Calculated properties

According to r²SCAN+rVV10, one Mo atom on free-standing pristine monolayer 1H-MoS2, at 4% biaxial tension (adatom at its binding site) (remark: the spin state depends on the k-mesh) has a Hirshfeld-partitioned spin magnetization on Mo of 3.56 μ_B and a net spin moment of 4 μ_B.
According to r²SCAN+rVV10, Mo single atom on pristine InSe monolayer, free-standing (saddle-point geometry for through-sheet diffusion) (remark: the spin state depends on the k-mesh; the top is a crossing of two electronic states; the highest hop lies on one face, not in the crossing) has a Hirshfeld-partitioned spin magnetization on Mo of 3.97 μ_B and a net spin moment of 6 μ_B.
At the rev-vdW-DF2 level, one Mo atom on a free-standing pristine TaS2 monolayer with the trigonal prismatic 1H structure (at its most stable site) shows a Hirshfeld-partitioned spin magnetization on Mo of 0.00 μ_B and a net spin moment of 0 μ_B.
At the r²SCAN+rVV10 level, one Mo atom on free-standing monolayer 1T-HfS2 with one S vacancy in the upper face (at the transition state for passing through) (remark: the spin state depends on the k-mesh) shows a Hirshfeld-partitioned spin magnetization on Mo of 0.29 μ_B and a net spin moment of 2 μ_B.
At the r²SCAN+rVV10 level, one Mo atom on free-standing pristine graphene, at 4% biaxial tension (adatom at its binding site) (remark: the spin state depends on the k-mesh) shows a Hirshfeld-partitioned spin magnetization on Mo of 5.21 μ_B and a net spin moment of 5.99 μ_B.